Simulation summary

At the r2SCAN level, Dy2TlN (P63/mmc, No. 194) (remark: 4f moments left out) shows a magnetic moment per atom of 0.00 μB per atom.
According to r2SCAN, zinc titanium nitride (P3m1, No. 156) has a magnetic moment per atom of 0.00 μB per atom.
According to r²SCAN+U, CaPrCrO4 (Cmc21) (remark: 4f moments left out) has a magnetic moment per atom of 0.00 μB per atom.
At the r2SCAN level, Lu5Pd4Si6 (C2/m) shows a magnetic moment per atom of 0.00 μB per atom.
According to r²SCAN+U, BaCo2(PO4)2 (P-3, No. 147) has a magnetic moment per atom of 0.00 μB per atom.
According to r2SCAN, MnRu6Si5 (Cmmm, No. 65) has a magnetic moment per atom of 0.00 μB per atom.
At the r2SCAN level, Cu3AlS4 (I-42m, No. 121) shows a magnetic moment per atom of 0.00 μB per atom.
According to r2SCAN, Er2CoGa3 (P63/mmc, No. 194) (remark: 4f moments left out) has a magnetic moment per atom of 0.00 μB per atom.
According to r2SCAN, Dy2AlS (Cmcm) (remark: 4f moments left out) has a magnetic moment per atom of 0.00 μB per atom.
According to HSE06, ScGa7N8 (Cm) has a magnetic moment per atom of 0.00 μB per atom.
According to r2SCAN, Hf4C3As (P63/mmc, No. 194) has a magnetic moment per atom of 0.00 μB per atom.
According to r2SCAN, Y2Co3Al9 (Cmcm) has a magnetic moment per atom of 0.00 μB per atom.
At the r²SCAN+rVV10 level, bismuth tungstate (Aea2, No. 41) shows a magnetic moment per atom of 0.00 μB per atom.
At the r2SCAN level, Hf2NbIn (P4/mmm, No. 123) shows a magnetic moment per atom of 0.00 μB per atom.
At the r²SCAN+rVV10 level, Li2Sr2Nb3O10 (I4/mmm, No. 139) shows a magnetic moment per atom of 0.00 μB per atom.
At the r2SCAN level, TmPt3Ga2 (P63/mmc, No. 194) (remark: 4f moments left out) shows a magnetic moment per atom of 0.00 μB per atom.